{"formula": "isolated neutral Zr–Ba diatomic system", "case": "lowest-energy electronic state found", "xc": "scalar-relativistic r2SCAN", "HOMO energy at 2.4 Å [eV]": -2.43, "HOMO energy at 2.6 Å [eV]": -2.92}
{"formula": "an isolated pair of neutral Ti and Cr atoms", "case": "lowest electronic state found", "xc": "scalar-relativistic r2SCAN", "HOMO energy at 0.2 Å [eV]": -3.52, "HOMO energy at 0.25 Å [eV]": -3.16, "HOMO energy at 0.3 Å [eV]": -4.34, "HOMO energy at 0.35 Å [eV]": -4.15, "HOMO energy at 0.4 Å [eV]": -3.89, "HOMO energy at 0.45 Å [eV]": -3.66}
{"formula": "isolated neutral Y–Hg diatomic system", "case": "lowest-energy electronic state found", "xc": "scalar-relativistic r2SCAN", "HOMO energy at 2.4 Å [eV]": -3.35, "HOMO energy at 2.6 Å [eV]": -3.60, "HOMO energy at 2.8 Å [eV]": -3.52, "HOMO energy at 3 Å [eV]": -3.44}
{"formula": "isolated neutral H–Ga diatomic system", "case": "lowest-energy electronic state found", "xc": "scalar-relativistic r2SCAN", "HOMO energy at 1.2 Å [eV]": -4.80, "HOMO energy at 1.3 Å [eV]": -4.93}
{"formula": "isolated neutral Br–Bi diatomic system", "case": "lowest-energy electronic state found", "xc": "scalar-relativistic r2SCAN", "HOMO energy at 0.35 Å [eV]": -4.23, "HOMO energy at 0.4 Å [eV]": -2.54, "HOMO energy at 0.45 Å [eV]": -2.69, "HOMO energy at 0.5 Å [eV]": -3.19, "HOMO energy at 0.6 Å [eV]": -3.31, "HOMO energy at 0.7 Å [eV]": -3.11}
{"formula": "isolated neutral Se–Kr diatomic system", "case": "lowest-energy electronic state found", "xc": "scalar-relativistic r2SCAN", "HOMO energy at 3.5 Å [eV]": -5.91}
{"formula": "isolated neutral Ni–Cu diatomic system", "case": "lowest-energy electronic state found", "xc": "scalar-relativistic r2SCAN", "HOMO energy at 0.6 Å [eV]": -6.71, "HOMO energy at 0.7 Å [eV]": -6.73, "HOMO energy at 0.8 Å [eV]": -5.88, "HOMO energy at 0.9 Å [eV]": -4.79, "HOMO energy at 1 Å [eV]": -4.23, "HOMO energy at 1.1 Å [eV]": -4.01}
{"formula": "isolated neutral He–Ca diatomic system", "case": "lowest-energy electronic state found", "xc": "scalar-relativistic r2SCAN", "HOMO energy at 2 Å [eV]": -3.42, "HOMO energy at 2.2 Å [eV]": -3.47, "HOMO energy at 2.4 Å [eV]": -3.53, "HOMO energy at 2.6 Å [eV]": -3.58, "HOMO energy at 2.8 Å [eV]": -3.64, "HOMO energy at 3 Å [eV]": -3.68}
{"formula": "isolated neutral B–Na diatomic system", "case": "lowest-energy electronic state found", "xc": "scalar-relativistic r2SCAN", "HOMO energy at 0.05 Å [eV]": -8.29, "HOMO energy at 0.07 Å [eV]": -7.92, "HOMO energy at 0.1 Å [eV]": -7.50, "HOMO energy at 0.125 Å [eV]": -7.33, "HOMO energy at 0.15 Å [eV]": -6.82, "HOMO energy at 0.2 Å [eV]": -6.21}
{"formula": "isolated neutral Si–In diatomic system", "case": "lowest-energy electronic state found", "xc": "scalar-relativistic r2SCAN", "HOMO energy at 2 Å [eV]": -4.58, "HOMO energy at 2.2 Å [eV]": -4.77}
{"formula": "isolated neutral Tc–Os diatomic system", "case": "lowest-energy electronic state found", "xc": "scalar-relativistic r2SCAN", "HOMO energy at 0.8 Å [eV]": -3.63, "HOMO energy at 0.9 Å [eV]": -3.74, "HOMO energy at 1 Å [eV]": -4.26, "HOMO energy at 1.1 Å [eV]": -4.02, "HOMO energy at 1.2 Å [eV]": -3.76, "HOMO energy at 1.3 Å [eV]": -3.80}
{"formula": "an isolated pair of neutral Mn and Lu atoms", "case": "lowest electronic state found", "xc": "scalar-relativistic r2SCAN", "HOMO energy at 1.3 Å [eV]": -3.07, "HOMO energy at 1.4 Å [eV]": -2.68, "HOMO energy at 1.5 Å [eV]": -3.44, "HOMO energy at 1.6 Å [eV]": -3.31, "HOMO energy at 1.8 Å [eV]": -3.11, "HOMO energy at 2 Å [eV]": -3.57}